Ga on As's site near the interface of Al2O3 on In0.5Ga0.5As(110), 9.1 Å into the In0.5Ga0.5As from interface 2, the lower (110) face of In0.5Ga0.5As against Al2O3, at a site bonded to 2 Ga + 2 In
functional: TASK
remark: one site in one model; shallow levels aren't counted
stable charge with the Fermi level at the VBM of In0.5Ga0.5As: 0.00 e
stable charge with the Fermi level at the CBM of In0.5Ga0.5As: -2 e